Ti₅Co₄Al(1 0 1) surface (P4/mmm), 8.5-Å-thick slab by r2SCAN (remark: doubtful) => surface energy per unit area 2.50 J/m²
MgCd₃S₃Se(11-20) surface (P3m1), 8.3-Å-thick slab by r²SCAN+SOC (remark: doubtful: it includes the strain energy of another functional's geometry) => surface energy per unit area 0.43 J/m²
MgLa2Co2 (P4/mbm), (100) surface, 10.9 Å film by r2SCAN => surface energy per unit area 0.62 J/m²
Sc₄Co₂Cu(0001) surface (R-3m), 14.1-Å-thick slab by r²SCAN+rVV10 => surface energy per unit area 1.27 J/m²